{"compound": "hydrogenated amorphous silicon carbide (SiC:H) with 42% H (modelled as Si40C44H60)", "system": "reaction Si-C + H2S → Si-SH + H-C of one molecule with one Si-C bond, at one 1.89 Å bond picked for a low product, with the attacked Si bonded to 4 C, and the leaving C to 1 H and 3 Si at angles of 84°, 113° and 116° to the bond", "method": "transition-state theory on r²SCAN+rVV10", "remark": "not checked against measurements; the glass is a bond-switching model; the highest of 2 saddles; rough, as the saddle's unstable mode wasn't resolved; no tunnelling or back reaction", "log10 prefactor (s⁻¹, incl. ZPE term, 900 °C)": 12.6}
{"compound": "organosilicate glass (SiCOH) with CH2 as a quarter of its bridges (modelled as Si32C16O48H32)", "system": "reaction Si-C + CH3OH → Si-OCH3 + H-C of one molecule with one Si-C bond, at one 1.85 Å bond picked as typical, with the attacked Si bonded to 2 O and 2 C, and the leaving C to 2 H and 2 Si at angles of 109°, 109° and 110° to the bond", "method": "transition-state theory on r²SCAN+rVV10", "remark": "not checked against measurements; the glass is a bond-switching model; no tunnelling or back reaction", "log10 prefactor (s⁻¹, incl. ZPE term, 25 °C)": 14.5, "common logarithm of the rate constant in s⁻¹ at T = 400 °C, given a molecule neighboring the bond": -1.7, "reaction rate per bond at 400 °C in equilibrium with a gas reservoir at 1 bar (log10 of the value in s⁻¹)": -9.9, "log10 prefactor (s⁻¹, incl. ZPE term, 400 °C)": 13.2, "common logarithm of the rate constant in s⁻¹ at T = 900 °C, given a molecule neighboring the bond": 4.2, "reaction rate per bond at 900 °C in equilibrium with a gas reservoir at 1 bar (log10 of the value in s⁻¹)": -4.0}
{"compound": "a-As2Se3", "system": "reaction Se-Se + H2O → Se-OH + H-Se of one molecule with one Se-Se bond, one 2.36 Å bond taken as representative, with the attacked Se bonded to 1 Se and 1 As and the leaving Se bonded to 1 Se and 1 As at an angle of 108° to the bond", "method": "transition-state theory on r²SCAN+rVV10", "remark": "not checked against measurements; a learned potential made the glass; the highest of 2 saddles; no tunnelling or back reaction", "log10 prefactor (s⁻¹, incl. ZPE term, 900 °C)": 12.3}
{"compound": "amorphous GeS2", "system": "reaction S-S + NH3 → S-NH2 + H-S of one molecule with one S-S bond, at one 2.06 Å bond picked as typical, with the attacked S bonded to 2 S, and the leaving S to 1 S and 1 Ge at an angle of 96° to the bond", "method": "transition-state theory on r²SCAN+rVV10", "remark": "not checked against measurements; a learned potential made the glass; no tunnelling or back reaction", "log10 prefactor (s⁻¹, incl. ZPE term, 900 °C)": 12.0}
{"compound": "borosilicate glass with four B to 15 Si (modelled as Si30B8O72)", "system": "reaction B-O + H2 → B-H + H-O of one molecule with one B-O bond, at one 1.38 Å bond picked for a low product, with the attacked B bonded to 3 O, and the leaving O to 2 B at an angle of 130° to the bond", "method": "transition-state theory on r²SCAN+rVV10", "remark": "not checked against measurements; the glass is a bond-switching model; no tunnelling or back reaction", "log10 prefactor (s⁻¹, incl. ZPE term, 25 °C)": 8.6, "common logarithm of the rate constant in s⁻¹ at T = 400 °C, given a molecule neighboring the bond": -6.2, "reaction rate per bond at 400 °C in equilibrium with a gas reservoir at 1 bar (log10 of the value in s⁻¹)": -8.1, "log10 prefactor (s⁻¹, incl. ZPE term, 400 °C)": 8.6, "common logarithm of the rate constant in s⁻¹ at T = 900 °C, given a molecule neighboring the bond": -0.1, "reaction rate per bond at 900 °C in equilibrium with a gas reservoir at 1 bar (log10 of the value in s⁻¹)": -1.9}
{"compound": "a-GeSe2", "system": "reaction Ge-Se + HF → Ge-F + H-Se of one molecule with one Ge-Se bond, scission of a representative 2.37 Å bond, with 4 Se around the attacked germanium and 2 Ge subtending 98° at the leaving selenium", "method": "transition-state theory on r²SCAN+rVV10", "remark": "not checked against measurements; a learned potential made the glass; the highest of 2 saddles; no tunnelling or back reaction", "log10 prefactor (s⁻¹, incl. ZPE term, 900 °C)": 12.7}
{"compound": "H-containing amorphous SiOCN (11 at.% H, simulated as Si40O40N18C10H14)", "system": "reaction Si-N + H2S → Si-SH + H-N of one molecule with one Si-N bond, N bound to 3 Si is displaced from Si with 2 O and 2 N ligands, at a single representative 1.74 Å bond forming Si–N–Si angles of 107° and 124°", "method": "transition-state theory on r²SCAN+rVV10", "remark": "not checked against measurements; the glass is a bond-switching model; rough, as the saddle's unstable mode wasn't resolved; no tunnelling or back reaction", "log10 prefactor (s⁻¹, incl. ZPE term, 25 °C)": 10.4, "common logarithm of the rate constant in s⁻¹ at T = 400 °C, given a molecule neighboring the bond": -9.9, "reaction rate per bond at 400 °C in equilibrium with a gas reservoir at 1 bar (log10 of the value in s⁻¹)": -12.5, "log10 prefactor (s⁻¹, incl. ZPE term, 400 °C)": 10.6, "common logarithm of the rate constant in s⁻¹ at T = 900 °C, given a molecule neighboring the bond": -1.2, "reaction rate per bond at 900 °C in equilibrium with a gas reservoir at 1 bar (log10 of the value in s⁻¹)": -5.2}
{"compound": "a-Nb2O5", "system": "reaction Nb-O + CH3OH → Nb-OCH3 + H-O of one molecule with one Nb-O bond, for one 3.39 Å Nb–O bond chosen for its low-energy transition state, attacked Nb coordinated by 5 O, leaving O by 2 Nb, Nb–O–Nb angles 113° and 134° to that bond", "method": "transition-state theory on r²SCAN+rVV10", "remark": "not checked against measurements; a learned potential made the glass; other bonds change too; rough, as the saddle's unstable mode wasn't resolved; the attacked bond doesn't fully break; no tunnelling or back reaction", "log10 prefactor (s⁻¹, incl. ZPE term, 25 °C)": 13.9, "log10 prefactor (s⁻¹, incl. ZPE term, 400 °C)": 13.4, "log10 prefactor (s⁻¹, incl. ZPE term, 900 °C)": 13.3}